First-principles data

*AlH(CH3)F → *AlH(CH3) + *F on the Al/Ir-terminated IrAl(110) facet was studied in rev-vdW-DF2 (remark: the saddle has no imaginary mode on a rigid slab), where its Al–F distance in the transition state, breaking bond equals 3.26 Å, its q_Bader(ads) at the TS equals 0.19 e and its zero-point vibrational energy correction to the forward reaction barrier equals -0.02 eV. Within rev-vdW-DF2, F transfer from Al(CH3CH(CH2)CH3)2F* to the Al/Rh-terminated RhAl(110) surface to give Al(CH3CH(CH2)CH3)2* and F* is found to have an Al–F distance in the transition state, breaking bond of 4.27 Å, an imaginary frequency of the transition state (magnitude, rigid slab) of 44 cm^-1, a q_Bader(ads) at the TS of -0.33 e and a zero-point vibrational energy correction to the forward reaction barrier of -0.01 eV. the surface reaction Al(CH3)2F_ads → Al(CH3)2_ads + F_ads on single-crystal Rh(111) was studied in rev-vdW-DF2, where its Al–F distance in the transition state, breaking bond equals 2.81 Å, its imaginary frequency of the transition state (magnitude, rigid slab) equals 88 cm^-1, its q_Bader(ads) at the TS equals 0.45 e and its zero-point vibrational energy correction to the forward reaction barrier equals -0.03 eV. Within rev-vdW-DF2, the reaction AlF* + H* → Al* + HF* on Mo(111) is found to have an Al–F distance in the transition state, breaking bond of 2.04 Å, a F-H bond length in the transition state (forming bond) of 1.06 Å, an imaginary frequency of the transition state (magnitude, rigid slab) of 193 cm^-1, a q_Bader(ads) at the TS of 0.34 e and a zero-point vibrational energy correction to the forward reaction barrier of -0.03 eV. AlClF2* → AlClF* + F* on the Al-terminated Al3Ti(110) surface was studied in rev-vdW-DF2, where its Al–F distance in the transition state, breaking bond equals 3.05 Å, its imaginary frequency of the transition state (magnitude, rigid slab) equals 123 cm^-1, its q_Bader(ads) at the TS equals -1.60 e and its zero-point vibrational energy correction to the forward reaction barrier equals -0.02 eV. AlCl2F(ads) → AlCl2(ads) + F(ads) on Al-terminated γ-TiAl(110) was studied in rev-vdW-DF2, where its Al–F distance in the transition state, breaking bond equals 3.13 Å, its imaginary frequency of the transition state (magnitude, rigid slab) equals 114 cm^-1, its q_Bader(ads) at the TS equals -1.69 e and its zero-point vibrational energy correction to the forward reaction barrier equals -0.02 eV. Al(CH3)F* → Al(CH3)* + F* on the Al-terminated RuAl(100) surface was studied in rev-vdW-DF2, where its Al–F distance in the transition state, breaking bond equals 3.61 Å, its imaginary frequency of the transition state (magnitude, rigid slab) equals 49 cm^-1, its q_Bader(ads) at the TS equals -1.32 e and its zero-point vibrational energy correction to the forward reaction barrier equals -0.04 eV. the reaction AlClF2* → AlClF* + F* on Al/Ni-terminated NiAl(110) was studied in rev-vdW-DF2, where its Al–F distance in the transition state, breaking bond equals 2.52 Å, its imaginary frequency of the transition state (magnitude, rigid slab) equals 96 cm^-1, its q_Bader(ads) at the TS equals -0.67 e and its zero-point vibrational energy correction to the forward reaction barrier equals -0.03 eV. Within rev-vdW-DF2, AlF* -> Al* + F* on Al/Co-terminated CoAl (110) is found to have an Al–F distance in the transition state, breaking bond of 2.74 Å, an imaginary frequency of the transition state (magnitude, rigid slab) of 120 cm^-1, a q_Bader(ads) at the TS of 0.04 e and a zero-point vibrational energy correction to the forward reaction barrier of -0.02 eV.